First-principles data

Calculations on triclinic NpSe2BrCl (P-1) with r2SCAN+rVV10 yield a m_dh* of 13 m_e, an effective density of states in the valence band at 300 K of 1.2e+21 per cm³ and a splitting between the top valence band and the next same-spin band of 0.03 eV.

With r2SCAN+rVV10, we obtain for orthorhombic NpSeBr (Pmmn) a m_dh* of 7.2 m_e, an effective density of states in the valence band at 300 K of 4.8e+20 per cm³ and a splitting between the top valence band and the next same-spin band of 0.27 eV.

With r2SCAN+rVV10, we obtain for monoclinic C6H3Ag2ClO4S (P21/c) a m_dh* of 7.7 m_e, an effective density of states in the valence band at 300 K of 5.3e+20 per cm³ and a ΔE(VB1–VB2) of 0.00 eV.

With r2SCAN+rVV10, we obtain for PuHCl4 (P-1) a m_dh* of 13 m_e, an effective density of states in the valence band at 300 K of 1.2e+21 per cm³, a splitting between the top valence band and the next same-spin band of 0.00 eV and an energy spacing ΔE between the α- and β-spin valence-band tops of 2.11 eV.